We ran r2SCAN on Va_Co⁰ in CoSiSr in P4/nmm (cell size N_atoms = 24) and found that its density of states within about 0.4 eV of the Fermi level is 0.612 states/eV per atom.
We ran PBEsol on AuPd4Sn in Pm and found that its density of states within about 0.4 eV of the Fermi level is 0.513 states/eV per atom.
When Cu_i⁰ in Pt2Se4Te2V in C2/m (cell size N_atoms = 27) is calculated with MGGAC, the density of states within about 0.4 eV of the Fermi level is 0.248 states/eV per atom, the spin polarisation near the Fermi level is 28.45 %, the net spin moment of the cell is 5.46 μB and the largest spin moment on one atom is 1.883 μB.
When N_i⁰ in Ni2RuSc5 in I4/mcm (cell size N_atoms = 32) is calculated with r2SCAN, the density of states within about 0.4 eV of the Fermi level is 0.788 states/eV per atom.
When Ti5Ge3 in P63/mcm is calculated with LDA, the density of states within about 0.4 eV of the Fermi level is 0.766 states/eV per atom.
We ran r²SCAN+rVV10 on Va_Ge⁰ (site 2 of 3) in CuGe4Ni3Y2 in P-4m2 (cell size N_atoms = 30) and found that its density of states within about 0.4 eV of the Fermi level is 0.485 states/eV per atom.
We ran mTASK on Cr2Pd9Sc in P4/mmm (remark: not the ground state) and found that its density of states within about 0.4 eV of the Fermi level is 0.912 states/eV per atom, its spin polarisation near the Fermi level is 38.72 % and its largest spin moment on one atom is 3.924 μB.
We ran HSE06 on N4TaZr4 in I4/m and found that its density of states within about 0.4 eV of the Fermi level is 0.243 states/eV per atom.